{"compound": "NbS4", "space_group": "C2/c", "method": "r2SCAN+rVV10", "rms displacement of Nb along the a axis at 298 K [Å]": 0.102, "r.m.s. amplitude of vibration of niobium parallel to the b axis at 298 K [Å]": 0.120, "u_rms,∥c(Nb, 298 K) [Å]": 0.111, "rms displacement of S along the a axis at 298 K [Å]": 0.125, "r.m.s. amplitude of vibration of sulfur parallel to the b axis at 298 K [Å]": 0.142, "u_rms,∥c(S, 298 K) [Å]": 0.134}
{"compound": "Ba2MgP2", "space_group": "Cmc21", "method": "r2SCAN+rVV10", "rms displacement of P along the a axis at 298 K [Å]": 0.092, "r.m.s. amplitude of vibration of phosphorus parallel to the b axis at 298 K [Å]": 0.102, "u_rms,∥c(P, 298 K) [Å]": 0.103}
{"compound": "Nd2MgIrO6", "space_group": "P21/c", "method": "DFT-r2SCAN", "rms displacement of Ir along the a axis at 298 K [Å]": 0.055, "r.m.s. amplitude of vibration of iridium parallel to the b axis at 298 K [Å]": 0.053, "u_rms,∥c(Ir, 298 K) [Å]": 0.053, "rms displacement of O along the a axis at 298 K [Å]": 0.081, "r.m.s. amplitude of vibration of oxygen parallel to the b axis at 298 K [Å]": 0.080, "u_rms,∥c(O, 298 K) [Å]": 0.080}
{"compound": "Mg3HgO4", "space_group": "Cmmm", "method": "DFT-r2SCAN", "rms displacement of O along the a axis at 298 K [Å]": 0.082, "r.m.s. amplitude of vibration of oxygen parallel to the b axis at 298 K [Å]": 0.085, "u_rms,∥c(O, 298 K) [Å]": 0.081}
{"compound": "MgGa2Te4", "space_group": "R-3m", "method": "r2SCAN+rVV10", "u_rms,∥c(Mg, 298 K) [Å]": 0.167, "rms vibrational amplitude of magnesium in a direction perpendicular to c at 298 K [Å]": 0.160, "u_rms,∥c(Ga, 298 K) [Å]": 0.135, "rms vibrational amplitude of gallium in a direction perpendicular to c at 298 K [Å]": 0.123, "u_rms,∥c(Te, 298 K) [Å]": 0.129, "rms vibrational amplitude of tellurium in a direction perpendicular to c at 298 K [Å]": 0.132}
{"compound": "beta-PtO2", "method": "DFT-r2SCAN", "rms displacement of Pt along the a axis at 298 K [Å]": 0.046, "r.m.s. amplitude of vibration of platinum parallel to the b axis at 298 K [Å]": 0.046, "u_rms,∥c(Pt, 298 K) [Å]": 0.042, "rms displacement of O along the a axis at 298 K [Å]": 0.069, "r.m.s. amplitude of vibration of oxygen parallel to the b axis at 298 K [Å]": 0.069, "u_rms,∥c(O, 298 K) [Å]": 0.057}
{"compound": "PtGeSeS2", "space_group": "C2/m", "method": "r2SCAN+rVV10", "rms displacement of Pt along the a axis at 298 K [Å]": 0.126, "r.m.s. amplitude of vibration of platinum parallel to the b axis at 298 K [Å]": 0.077, "u_rms,∥c(Pt, 298 K) [Å]": 0.093, "rms displacement of Ge along the a axis at 298 K [Å]": 0.136, "r.m.s. amplitude of vibration of germanium parallel to the b axis at 298 K [Å]": 0.085, "u_rms,∥c(Ge, 298 K) [Å]": 0.102}
{"compound": "Zn2TeO5", "space_group": "C2/c", "method": "DFT-r2SCAN", "rms displacement of O along the a axis at 298 K [Å]": 0.090, "r.m.s. amplitude of vibration of oxygen parallel to the b axis at 298 K [Å]": 0.082, "u_rms,∥c(O, 298 K) [Å]": 0.088}
{"compound": "LaIn2", "space_group": "Imma", "method": "DFT-r2SCAN", "rms displacement of La along the a axis at 298 K [Å]": 0.096, "r.m.s. amplitude of vibration of lanthanum parallel to the b axis at 298 K [Å]": 0.087, "u_rms,∥c(La, 298 K) [Å]": 0.100, "rms displacement of In along the a axis at 298 K [Å]": 0.096, "r.m.s. amplitude of vibration of indium parallel to the b axis at 298 K [Å]": 0.123, "u_rms,∥c(In, 298 K) [Å]": 0.108}
{"compound": "Li2CdSnS4", "space_group": "Pmn21", "method": "DFT-r2SCAN", "rms displacement of Li along the a axis at 298 K [Å]": 0.147, "r.m.s. amplitude of vibration of lithium parallel to the b axis at 298 K [Å]": 0.149, "u_rms,∥c(Li, 298 K) [Å]": 0.153, "rms displacement of Cd along the a axis at 298 K [Å]": 0.126, "r.m.s. amplitude of vibration of cadmium parallel to the b axis at 298 K [Å]": 0.139, "u_rms,∥c(Cd, 298 K) [Å]": 0.137}
{"compound": "stenonite (Sr2Al(CO3)F5)", "method": "DFT-r2SCAN", "rms displacement of F along the a axis at 298 K [Å]": 0.123, "r.m.s. amplitude of vibration of fluorine parallel to the b axis at 298 K [Å]": 0.128, "u_rms,∥c(F, 298 K) [Å]": 0.106}
{"compound": "BaYAgS3", "space_group": "Cmcm", "method": "DFT-r2SCAN", "rms displacement of Ag along the a axis at 298 K [Å]": 0.118, "r.m.s. amplitude of vibration of silver parallel to the b axis at 298 K [Å]": 0.120, "u_rms,∥c(Ag, 298 K) [Å]": 0.106, "rms displacement of Ba along the a axis at 298 K [Å]": 0.092, "r.m.s. amplitude of vibration of barium parallel to the b axis at 298 K [Å]": 0.100, "u_rms,∥c(Ba, 298 K) [Å]": 0.149}